DFT results

formula, system, theory, remark, result
Ir(Me-amd)(CO)2 adsorbed on Ir(111) precovered with 11.2 Al per nm², "1.61 nm² cell, Me-amd: N,N'-dimethylacetamidinate", RPBE//rev-vdW-DF2, the same calculation in rev-vdW-DF2 missed its lab check on clean surfaces; the surface itself rearranges; an adsorbed state may be short-lived; the search may have missed a lower arrangement of the layer, E_ads (negative if bound) -2.03 eV
CH3 on F/Mo(321) at an F precoverage of 10.8 atoms/nm², 1.11 nm² cell, RPBE//rev-vdW-DF2, the same calculation in rev-vdW-DF2 missed its lab check on clean surfaces, E_ads (negative if bound) -1.14 eV; ΔΔE_ads vs. clean surface (positive = weaker binding) 1.20 eV